First-principles data

anti-ThCr2Si2-type La2BiO2, neutral La monovacancy, 25-atom cell | PBEsol | density of states N(E) averaged over approximately E_F ± 0.4 eV: 0.276 states/eV per atom
WTiO4 (space group Imm2), (100)-oriented surface, 6.0 Å film | PBE | electron affinity: 4.03 eV
PdNiSi (space group P3m1) | PBEsol | V/N: 12.6 Å^3/atom
Ga2AsSb (space group R3m), Te incorporated on the Sb sublattice (site 2 of 2), 1 in 8 | PBEsol (remark: doubtful) | density of states N(E) averaged over approximately E_F ± 0.4 eV: 0.108 states/eV per atom
MgPb (space group Pmma), (100)-oriented surface, 16.0 Å film | PBE+D3(BJ) (remark: doubtful: it includes the strain energy of another functional's geometry) | γ_surf: 0.57 J/m2
GaBP2 (space group P3m1), Si incorporated on the Ga sublattice, 1 in 9 | PBEsol (remark: doubtful) | cell spin magnetic moment: 0.163 μ_B | largest on-site spin moment: 0.003 μ_B
TlI, (110)-oriented film, about 15 Å thick, with K for the outermost Tl | PBEsol | E_vac − E_VBM: 4.91 eV
WMoO6 (space group Pm), two-dimensional (2D) nanosheet, 1 layer | LDA (remark: doubtful) | electron affinity: 7.84 eV
ZnAg3 (space group P6_3/mmc) | PBEsol (remark: doubtful) | density of states N(E) averaged over approximately E_F ± 0.4 eV: 0.336 states/eV per atom
CaCoAuAl9 (space group P-6m2), neutral antisite Co on the Al sublattice (10-fold site), 24-atom cell | PBEsol | density of states N(E) averaged over approximately E_F ± 0.4 eV: 0.287 states/eV per atom
Hf2SnSiO8 (space group Pm) | SCAN (remark: doubtful: it includes the strain energy of another functional's geometry) | formation energy: -3.05 eV/atom
In3AlP2Sb2 (space group R3m), neutral In monovacancy (next to 1 P and 3 Sb), 32-atom cell | PBEsol (remark: doubtful: the moment doesn't fit the electron count, so bands are partly filled on this k-mesh) | cell spin magnetic moment: 0.585 μ_B | largest on-site spin moment: 0.041 μ_B